DFT results

Crystal; Symmetry; Theory; Surface energy in the random phase approximation [J m⁻²]
Zr3Al; I4/mmm; RPA on RPBE's orbitals, for r²SCAN's lowest face; 1.81
TiAuAl2; P4/mmm; RPA on RPBE's orbitals, for r²SCAN's lowest face; 1.75
Hf2C; R-3m; RPA on RPBE's orbitals, for r²SCAN's lowest face; 1.96
HfTaC2; R-3m; RPA on RPBE's orbitals, for r²SCAN's lowest face; 2.06
VW; Pm-3m; RPA on RPBE's orbitals, for r²SCAN's lowest face; 3.26
Ca2Cu2Ga; Immm; RPA on RPBE's orbitals, for r²SCAN's lowest face; 0.85
TaGaAs; P4/nmm; RPA on RPBE's orbitals, for r²SCAN's lowest face; 1.17
Na2PtCuAl4Ge2; I4/mmm; RPA on RPBE's orbitals, for r²SCAN's lowest face; 0.31